First-principles data

crystal & space group & system & theory & ΔE_sub [eV] \\
\hline
LaSc₃Al₈ & P3m1 & Hf_{Sc} defect (next to 12 Al, 1 La and 3 Sc), substituted fraction x = 1/9 & HSE06 & 0.17 \\
chalcopyrite CuGaS2 & I-42d & B substituting for Cu, 1 in 8 & r²SCAN+rVV10 & 3.79 \\